First-principles data

polar orthorhombic (Pca21) ZrO2 with La on 3.12% of the cation sites, Gd on 3.12% of the cation sites and compensating vacancies on 1.56% of the O sites, stress-free, one quasi-random Zr30LaGdO63 cell, uniform polarization reversal with the polar and spacer layers swapping roles by r2SCAN+rVV10 -> mean anion–cation relative displacement 0.526 Å, path-averaged dynamical charge of the anion -1.97 e
Hf0.5Zr0.5O2 (Pca2₁) doped with Ti at 9.38% of the cation sublattice, fully relaxed at zero stress, one Zr15Hf14Ti3O64 special quasirandom structure, uniform switching path that exchanges the polar and spacer layers by r2SCAN+rVV10 -> mean anion–cation relative displacement 0.538 Å, path-averaged dynamical charge of the anion -1.95 e
wurtzite-type AlN with indium substituted on 33.3% of the cation sites, (0001) film, 0% biaxial strain, Al32In16N48 SQS cell, homogeneous polarization switching via the h-BN-like structure by r2SCAN+rVV10 -> mean anion–cation relative displacement 1.257 Å, path-averaged dynamical charge of the anion -2.97 e
polar Pca2₁ phase of ZrO2 with 3.12 cat.% Ca and compensating vacancies on 1.56% of O sites, (111) film, -3% biaxial strain, Zr31CaO63 SQS cell, homogeneous polarization switching via Pbcm with O crossing the cation planes by r2SCAN+rVV10 -> mean anion–cation relative displacement 0.669 Å, path-averaged dynamical charge of the anion -1.99 e